Relaxed structures from a DFT study of the gas-phase protolysis Nb(CH3)3Cl2 + CH3OH → Nb(CH3O)(CH3)2Cl2 + CH4

They can include metastable forms and fragments. Learned potentials proposed many of the starting structures.

A free molecule (3 C, 2 Cl, 9 H, 1 Nb and 1 O atoms, singlet), relaxed in ωB97X-D3(BJ):
16
pbc="F F F"
Nb -0.036 0.749 0.811
C -2.014 0.289 0.141
H -2.765 0.951 0.596
H -2.01 0.473 -0.95
H -2.266 -0.766 0.329
C 1.434 1.244 -0.664
H 0.889 1.278 -1.626
H 2.223 0.479 -0.723
H 1.874 2.236 -0.488
C 0.589 -2.195 -0.248
H 1.317 -2.016 -1.057
H 0.979 -2.974 0.426
H -0.363 -2.537 -0.687
O 0.382 -1.012 0.472
Cl -0.696 2.991 0.621
Cl 0.464 0.81 3.046

The reactants' complex (4 C, 2 Cl, 13 H, 1 Nb and 1 O atoms, singlet), relaxed in ωB97X-D3(BJ):
21
pbc="F F F"
Nb 0.657 0.276 -0.348
C 2.709 0.886 -0.254
H 2.964 1.618 -1.033
H 3.35 -0.004 -0.368
H 2.915 1.319 0.74
C -0.587 1.742 0.586
H 0.052 2.644 0.528
H -1.54 1.946 0.079
H -0.754 1.5 1.646
C 0.426 -1.511 -1.538
H -0.41 -1.485 -2.252
H 1.37 -1.531 -2.114
H 0.389 -2.426 -0.925
Cl 0.384 1.442 -2.338
Cl 1.14 -0.938 1.603
C -2.354 -0.762 1.292
H -2.768 0.247 1.407
H -3.185 -1.481 1.237
H -1.709 -0.997 2.154
O -1.6 -0.783 0.075
H -1.447 -1.701 -0.175
